Simulation summary

Rh self-diffusion along the coincidence interface of Rh(111) with Si-terminated 3C-SiC(111), matched at 4:3 surface cells, rotated by 30°, SiC strained by 0.7% and 0.7% by r2SCAN (remark: this method missed its lab check; an idealized interface; may depend on the cell's width) -> rhodium self-interstitial migration barrier, [1̄01] direction 1.22 eV, rhodium self-interstitial migration barrier, [12̄1] direction 1.22 eV